1. W2S3Se, sheet, +2% biaxial strain in its plane: GFN1-xTB (tight binding) electron band mass 0.38 m_e